Simulation summary

formula  space group  case  functional  result
trigonal Fe2CoNi3  #164  (11-20) facet, 3.7 Å film  PBEsol+DMFT  maximum long-time d-shell magnetic moment in the paramagnetic phase 2.700 μ_B; largest instantaneous d-shell moment m_inst 2.866 μ_B
ZrPdSi  Pnma  Hf substituting for Zr, 1 in 8  PBEsol+DMFT  maximum long-time d-shell magnetic moment in the paramagnetic phase 0.027 μ_B; largest instantaneous d-shell moment m_inst 0.797 μ_B
orthorhombic NaCuF3  #62  -  PBEsol+DMFT  maximum long-time d-shell magnetic moment in the paramagnetic phase 0.964 μ_B; largest instantaneous d-shell moment m_inst 0.984 μ_B
Fe3Ge  Fm-3m  -  PBEsol+DMFT  maximum long-time d-shell magnetic moment in the paramagnetic phase 2.406 μ_B; largest instantaneous d-shell moment m_inst 2.648 μ_B
FeCoNiGa  I-4m2  -  PBEsol+DMFT  maximum long-time d-shell magnetic moment in the paramagnetic phase 2.334 μ_B; largest instantaneous d-shell moment m_inst 2.604 μ_B
hexagonal FeZn2Al3Ga3  #189  -  PBEsol+DMFT  maximum long-time d-shell magnetic moment in the paramagnetic phase 0.216 μ_B; largest instantaneous d-shell moment m_inst 1.621 μ_B; mass enhancement factor 1.131
cubic MnZn12  #204  -  PBEsol+DMFT  maximum long-time d-shell magnetic moment in the paramagnetic phase 2.523 μ_B; largest instantaneous d-shell moment m_inst 2.905 μ_B
Y3NiCu2Al3  P31m  neutral Cu-on-Y antisite, 27-atom cell  PBEsol+DMFT  maximum long-time d-shell magnetic moment in the paramagnetic phase 0.059 μ_B; largest instantaneous d-shell moment m_inst 0.995 μ_B